Task: estimate the MACE-MPA-0 (machine-learned potential) result for WPtNi (space group I4mm).
Answer: formation energy -0.15 eV per atom

Task: estimate the GGA-PBEsol result for the tetragonal AgCoHf₄ (110) surface (space group P4/mmm) (4.5 Å film).
Answer: work function 3.85 eV

Task: estimate the HISS+SOC result for trigonal AlBaAs₂O₈ (space group P3̄m1).
Answer: density of states within about 0.4 eV of the Fermi level 0.477 states/eV per atom

Q: What does PBEsol+D3(BJ) give for the (010) surface of Ga3Al2P2Sb3 (space group Cm) (6.2 Å film) (remark: doubtful: it includes the strain energy of another functional's geometry)?
A: The surface energy is 0.98 J/m².

Task: estimate the HSE result for rhombohedral ZnGaInO₄ (space group R3m).
Answer: calculated widest gap near the Fermi level 3.034 eV and calculated gap between filled and empty levels 3.034 eV
Measurements on ZnGaInO4 (phase not stated) find a band gap of 3.4 eV.

Task: estimate the GGA-PBEsol result for the orthorhombic Sn₂Ta (100) surface (space group Fddd) (8.4 Å film).
Answer: work function 4.14 eV

Q: What does GGA-PBEsol give for tetragonal InAl₄AgSe₈ (space group P4̄2m)?
A: The volume is 24.8 Å³ per atom.

Q: What does HISS give for the (100) surface of GaAl2AsSb2 (space group I-4m2) (8.5 Å film)?
A: The calculated band gap is 1.48 eV.